Simulation summary

Ga3F8 (#15) was studied in PBE0, where its net magnetization equals 0.00 μB per atom. Within r2SCAN meta-GGA, the (11-20) surface of Fe3CoSi4 (R3) is found to have a γ_surf of 2.18 J/m2. Within r2SCAN+rVV10, Ga7P7H3Cl3 (#12) is found to have a shear modulus of elasticity of 18 GPa and a Young modulus of 46 GPa. Within HSE06 hybrid DFT, PrTaO4 (P21/c) (remark: 4f levels left out) is found to have a computed bandgap energy of 5.17 eV. GdAl34BN36 (#156) was studied in r2SCAN meta-GGA, where its V/N equals 10.5 Å³ per atom. Within r2SCAN meta-GGA, the (40-41) surface plane of Hf9Ta7N24 (#148) is found to have an ionisation energy of 5.51 eV. Fluorine on the tellurium site in CdBeTe2 (#33) was studied in the study of a defect in HSE06 (with r2SCAN+rVV10's lattice and size correction), where its HSE06 defect acceptor level above the VBM equals 1.26 eV, its deepest defect transition level measured from the nearer of the VBM and CBM (HSE06) equals 1.26 eV and its HSE06 depth of the F donor level below the CBM equals 1.46 eV. In2VO4(AsO4) (#26) was studied in r2SCAN meta-GGA, where its enthalpy of formation equals -1.93 eV atom⁻¹. Within r2SCAN meta-GGA, Pr4Ru3Rh12Hg9B8 (C2/m) is found to have a B_0 of 111 GPa. ordered AgCd2InTe0.25Se3.75 (#6) was studied in HSEsol, where its net magnetization equals 0.00 μB per atom. Hf3OsSi3 (Cmcm) was studied in r2SCAN meta-GGA, where its shear modulus of elasticity equals 107 GPa and its Young modulus equals 269 GPa. Sr16AuZr7O32 (#2) was studied in r2SCAN0, where its V/N equals 15.1 Å³ per atom. Within r2SCAN meta-GGA, Na3Bi(BO3)2 (#14) is found to have a net magnetization of 0.00 μB per atom. Pb4Ti2Ta2O13 (#20) was studied in HSE06 hybrid DFT, where its computed direct band gap equals 2.77 eV, its mass density equals 8.70 g/cc and its energy relative to competing phases equals -5 meV/atom. NaCaHO (#11) was studied in r2SCAN+rVV10, where its shear modulus of elasticity equals 44 GPa and its Young modulus equals 105 GPa. Ac2HfS5 (#62) was studied in r2SCAN meta-GGA, where its net magnetization equals 0.00 μB per atom.